Simulation summary

crystal, symmetry, method, remark, mixing energy relative to BeZnI4 and BeZnBr4 in the I222 structure [meV atom⁻¹]
monoclinic BeZnI2Br2, C2, HISS+SOC, doubtful: it includes the strain energy of another functional's geometry, 1.272
triclinic BeZnI3Br, P1, LAK, doubtful: it includes the strain energy of another functional's geometry, 4.078